Calculated properties

r2SCAN predicts that a Zn atom (bonded to 3 O; 2.60 Å from the defect) at interstitial H (charge -1; as a hydroxyl; nearest metals In at 2.5 Å, Zn at 2.6 Å, In at 2.8 Å, Zn at 2.8 Å and Zn at 2.8 Å) in low-density a-InGaZnO₄ (ρ = 4.75 g/cm³) (remark: such values missed their lab check; a learned potential made the glass; metals trap two of the electrons, and in HSE06 such forms are almost never as stable as charge +1; includes a lasting rearrangement of the glass) has a ⁶⁷Zn NQCC (C_Q) of 25.2 MHz and an electric-field-gradient (EFG) asymmetry η of 0.76.

HISS predicts that oxygen vacancy near the a-Al₂O₃/a-SiO₂ interface (2.1 Å into the amorphous Al2O3 from interface 1, at a site bonded to 3 Al, Fermi level at the VBM of amorphous Al2O3, against O2 molecules) (remark: one site in one model; an unsure charge correction; a lower structure may be missing; not checked against measurements) has a formation energy, charge state +2 of -2.45 eV.